Simulation summary

formula  symmetry  system  functional  remark  E_f [eV]
Zr4Ru7Ge6  Im-3m  neutral Zr vacancy, 34-atom cell, from the pure elements  PET-OMat-S (machine-learned potential)  -  4.04
Y2Pt3AuGa4  #115  neutral V_Pt (4-fold site), relative to the pure elements, supercell of 30 atoms  PBEsol  -  1.63
TaRhP  #157  neutral V_P (3-fold site), relative to the pure elements, supercell of 27 atoms  HSE06  doubtful: it includes the strain energy of another functional's geometry  4.15
CdO  I4/m  neutral O vacancy, 24-atom cell, Cd-rich  PET-OMat-S (machine-learned potential)  -  0.58
HfSnO4  #65  neutral H_i, relative to the pure elements, supercell of 48 atoms  HSE06  doubtful: it includes the strain energy of another functional's geometry  1.80
Ta3Nb2Au  #123  neutral Nb_Au, relative to the pure elements, supercell of 24 atoms  vdW-DF-cx  doubtful: it includes the strain energy of another functional's geometry  -0.01
Rb2OsF6  #225  neutral V_Os, relative to the pure elements, supercell of 36 atoms  SevenNet-l3i5 (machine-learned potential)  -  6.01
Ga5AlP6  Pmm2  neutral Al-on-P antisite (site 2 of 4), 24-atom cell, from the pure elements  r2SCAN  doubtful  3.27
RbK3Na2As2  P3m1  neutral Na-on-K antisite (next to 4 As, 4 K and 3 Na), 32-atom cell, from the pure elements  WC  doubtful: it includes the strain energy of another functional's geometry  0.09
PtAu2Cu3  #12  neutral V_Cu (next to 6 Au, 4 Cu and 2 Pt), relative to the pure elements, supercell of 36 atoms  HSE06  doubtful: it includes the strain energy of another functional's geometry  0.94
W3MoS6Te2  P3m1  neutral S vacancy (site 2 of 6), 36-atom cell, from the pure elements  PBEsol  doubtful: it includes the strain energy of another functional's geometry  3.79
MgZnSeTe  #160  neutral V_Te, relative to the pure elements, supercell of 28 atoms  PBEsol  -  2.25